Within r2SCAN meta-GGA, ordered Cs0.75K0.25HO (P1, #1) is found to have a shear modulus (Hill average) of 10.61 GPa, a Young's modulus (Hill average) of 27.29 GPa, a highest zone-centre vibration of the computed cell of 3651 cm⁻¹, an energy of mixing from CsHO and KHO in the Cmc21 structure of 16.18 meV/atom, a Poisson's ratio (Hill average) of 0.286 and a longitudinal speed of sound in a polycrystal of 2.986 km/s. Within DFT-LDA, LaPtGa2Al (Imm2) is found to have a volume of 19.3 Å³/atom. Within DFT-LDA, TiPt2S2Se4 (P3m1) (remark: doubtful: the gap is so narrow that the bands may be crossed or inverted) is found to have a theoretical smallest direct gap of 0.128 eV. Zr2PdBi3 (P-4m2, #115) was studied in HISS, where its density of states within about 0.2 eV of the Fermi level equals 0.407 states/eV per atom. ordered KLiSe0.75S0.25 (I4mm, #107) was studied in PET-OMAD-S (machine-learned potential), where its transverse speed of sound in a polycrystal equals 2.411 km/s and its elastic Debye temperature equals 279.6 K. BeSiP2 (Pna21, #33) was studied in r2SCAN meta-GGA, where its theoretical smallest direct gap equals 1.642 eV. MgAg2SiS4 (I-4, #82) was studied in PET-OMat-S (machine-learned potential) (remark: without LO-TO splitting), where its highest zone-center phonon equals 475 cm-1. Within DFT (PBEsol), ordered Ba1.5Sr0.5ZnPSb (Pm, #6) is found to have a volume of 31.7 Å³/atom. HfV2Ga4 (I4/mmm) was studied in PET-OMAD-S (machine-learned potential) (remark: without LO-TO splitting), where its highest zone-center phonon equals 291 cm-1. Within r2SCAN meta-GGA, IrPt4 (I4/m, #87) is found to have a volume of 15.1 Å³/atom. Within CHGNet 0.3.0 (machine-learned potential), NbAgCo3Ni (R3m, #160) is found to have a volume of 12.9 Å³/atom. Within OFR2, HfAs2 (P4/nmm, #129) is found to have a density of states within about 0.2 eV of the Fermi level of 0.316 states/eV per atom. VS (Pnma) (+2.25% shear strain between [001] and [100]) was studied in PBEsol+DMFT, where its theoretical band gap equals 0.00 eV. Within PET-OMAD-S (machine-learned potential), Hf2GaC (R3m, #160) is found to have an elastic constant C44 of 78.51 GPa, a Poisson's ratio (Hill average) of 0.239, a longitudinal speed of sound in a polycrystal of 4.583 km/s, a transverse speed of sound in a polycrystal of 2.684 km/s and an elastic Debye temperature of 351.9 K. CaLaIn4 (Imm2, #44) was studied in HSE06 hybrid DFT, where its volume equals 28.0 Å³/atom. In4N2PSb (Cm, #8) was studied in r2SCAN meta-GGA, where its theoretical band gap equals 0.00 eV. Si3As4 (Fd-3m, #227) was studied in OFR2, where its volume equals 19.7 Å³/atom. Within r2SCAN meta-GGA, wolframite-type MgMoO4 ((001) plane strained biaxially by -1.2%) (remark: without LO-TO splitting) is found to have a highest zone-center phonon of 914 cm-1. Within r2SCAN+rVV10, Hf3ZrZn2In2 (I4mm) is found to have a theoretical band gap of 0.00 eV. Within MACE-MPA-0 (machine-learned potential), ordered Hf0.5Zr0.5V5 (C2/m, #12) is found to have a formation energy of 0.13 eV/atom. RuB (I41md, #109) was studied in DFT-LDA, where its theoretical band gap equals 0.00 eV. HfTiGaC (P-3m1) was studied in HSE06 hybrid DFT, where its density of states within about 0.2 eV of the Fermi level equals 0.240 states/eV per atom. Within EAM (force field), W2CuAl5 (P4/mmm, #123) is found to have a volume of 16.2 Å³/atom. Al3Ga2Sb2As3 (Cm) was studied in r2SCAN meta-GGA, where its static dielectric constant equals 12.2.